B19 TiAu (space group Pmma, no. 51), (1 0 0) facet, 13.8 Å thick film / PBEsol+DMFT / max. long-lived d moment (PM state): 0.757 μB / instantaneous d-shell moment (maximum over sites): 1.804 μB / quasiparticle mass renormalisation: 1.605
tetragonal PdCuAl₂ (space group P4/mmm, no. 123), neutral V_{Pd}, 32-atom cell, μ_i = μ_i(pure element) / TM (remark: doubtful: it includes the strain energy of another functional's geometry) / defect formation energy: 2.03 eV
hexagonal Sc₆ZnTe₂ (space group P6̄2m, no. 189), (101̄0) facet, 13.3 Å thick film / HSE / work function Φ: 3.36 eV
orthorhombic Mg₄LaCePtCu (space group Amm2, no. 38) / GGA-PBEsol / electronic DOS in a window of about ±0.4 eV centered on the Fermi energy: 1.562 states/eV per atom / spin polarization around the Fermi energy: 40.54 % / largest local magnetic moment (spin contribution): 0.656 μB / formation energy referenced to the Amm2 phases of Mg₄La₂PtCu and Mg₄Ce₂PtCu: -3.940 meV per atom
rhombohedral Ga₇Te₁₀ (space group R32, no. 155) / PBEsol0 / calculated widest band gap in the vicinity of the Fermi level: 2.218 eV / calculated gap between the highest occupied and lowest unoccupied levels: 2.218 eV
trigonal TiMo₂RuN₄ (space group P3̄m1, no. 164), (112̄0) facet, 4.3 Å thick film / PET-MAD-S 1.6 (machine-learned potential) / surface formation energy: 2.49 J/m^2
rhombohedral Sc₃CF₃ (space group R3̄, no. 148) / HSE06+D3(BJ) / electronic DOS in a window of about ±0.4 eV centered on the Fermi energy: 0.334 states/eV per atom
MgPd6Zn5 (space group Cmmm) / HSEsol / electronic DOS in a window of about ±0.4 eV centered on the Fermi energy: 0.195 states/eV per atom
orthorhombic HfV₆Ga₆ (space group Immm, no. 71), neutral v_{Ga} (13-fold site), 26-atom cell, μ_i = μ_i(pure element) / HSE (remark: doubtful: it includes the strain energy of another functional's geometry) / defect formation energy: 3.52 eV
orthorhombic Ba₂Mg₃In₄Al (space group C222, no. 21), Zn_{Mg} (4-fold site), site fraction 1/9 / HSE (remark: doubtful: it includes the strain energy of another functional's geometry) / ΔE_sub: 0.13 eV
α-PbO₂ (space group Pbcn, no. 60), Fe_{Pb}, 12.5% Fe-doped / GGA-PBEsol (remark: doubtful: the moment doesn't fit the electron count, so bands are partly filled on this k-mesh) / total spin magnetic moment of the cell: 2.495 μB / largest local magnetic moment (spin contribution): 1.874 μB
rhombohedral MgYAu₄Zn₂ (space group R3̄m, no. 166), (112̄0) facet, 9.0 Å thick film / GGA-PBEsol / electronic DOS in a window of about ±0.2 eV centered on the Fermi energy: 0.459 states/eV per atom
monoclinic V₁₀Mn (space group C2/m, no. 12), (1 0 0) facet, 6.9 Å thick film / GGA-PBEsol / surface formation energy: 3.07 J/m^2
monoclinic CdAtCl (space group C2, no. 5) / GGA-PBEsol / CBM effective mass: 0.28 m₀
monoclinic In₅Al₂Sb₇ (space group Cm, no. 8), Ga_{Al} (site 1 of 2), site fraction 1/6 / r²SCAN / lattice parameter a: 7.891 Å / unit-cell parameter b: 4.554 Å / c-axis length: 26.19 Å / doped-site bond distance d_avg, averaged over the 4 nearest neighbours: 2.721 Å / relative change in mean atomic volume: -0.042 %
monoclinic Sn₂BiSbTe₅ (space group Cm, no. 8), (0 1 0) facet, 6.2 Å thick film / r²SCAN / mean nearest-neighbor separation: 2.860 Å / height difference between the highest and lowest nuclei in the film: 3.756 Å / min. internuclear distance: 2.793 Å
triclinic Sn₂Si₅Ge₇ (space group P1, no. 1), neutral Si_{Sn} (site 1 of 2), 28-atom cell, μ_i = μ_i(pure element) / HSE (remark: doubtful: it includes the strain energy of another functional's geometry) / defect formation energy: -0.13 eV
tetragonal Ta₄In (space group I4/m, no. 87), (0 0 1) facet, 6.9 Å thick film / r2SCAN-L / calculated band gap: 0.00 eV
trigonal Mn₂Co₃Ge (space group P3̄m1, no. 164) / GGA-PBEsol / electronic DOS in a window of about ±0.4 eV centered on the Fermi energy: 0.508 states/eV per atom / spin polarization around the Fermi energy: 77.20 % / largest local magnetic moment (spin contribution): 2.908 μB
tetragonal TiCu₈ (space group I4/mmm, no. 139), (1 1 0) facet, 10.9 Å thick film / r²SCAN / mean nearest-neighbor separation: 2.527 Å / height difference between the highest and lowest nuclei in the film: 9.192 Å / min. internuclear distance: 2.509 Å
tetragonal WRuNi₂ (space group I4̄m2, no. 119) / GGA-PBEsol / ΔE_f: -0.06 eV atom⁻¹
SiO2 (space group I-42d), Fe substituting for Si, 25% Fe / GGA-PBEsol (remark: doubtful: the cells may differ in a second way, such as a distortion that only some of them made, so their differences needn't come from the stated change) / largest local magnetic moment (spin contribution): 2.948 μB
hexagonal MgYAu₂ (space group P6₃/mmc, no. 194), Pb_{Mg}, site fraction 1/8 / LDA / electronic DOS in a window of about ±0.4 eV centered on the Fermi energy: 0.531 states/eV per atom
orthorhombic CaAg₂In₂ (space group Fmmm, no. 69), Zr_{Ca}, site fraction 1/6 / PET-OMAD-S (machine-learned potential) / ΔE_sub: 1.52 eV
monoclinic La₂FeCoCGe₂ (space group Cm, no. 8), (0 1 0) facet, 10.1 Å thick film / LDA / work function Φ: 3.93 eV
PtPdAl (space group Pnma) / AM05 / electronic DOS in a window of about ±0.4 eV centered on the Fermi energy: 0.343 states/eV per atom
orthorhombic Al₄CO₄ (space group Cmc2₁, no. 36), As_{Al} (site 3 of 3), site fraction 1/16 / HSE / calculated widest band gap in the vicinity of the Fermi level: 4.427 eV / calculated gap between the highest occupied and lowest unoccupied levels: 4.427 eV
monoclinic Y₆Bi₂Sb₃Te (space group C2/m, no. 12), neutral Sbᵢ, 36-atom simulation cell / r²SCAN / maximum host-atom displacement: 1.184 Å
tetragonal Sn₃Ge₂Si (space group I4̄m2, no. 119), (1 0 0) facet, H-terminated 4.3 Å slab / GGA-PBEsol / excess energy per unit surface area vs. the bulk and free H₂ molecules: 0.368 J/m^2
Nb4AlB (space group P4/mcc), (101) surface, 7.7 Å film / WC / work function Φ: 3.52 eV
tetragonal Mg₂WPd₉ (space group P4/mmm, no. 123), Sn_{Mg}, site fraction 1/8 / r2SCAN+SOC / electronic DOS in a window of about ±0.4 eV centered on the Fermi energy: 0.556 states/eV per atom
tetragonal SrLa₂S₂F₄ (space group I4/mmm, no. 139) / GGA-PBEsol / ΔE_f: -3.42 eV atom⁻¹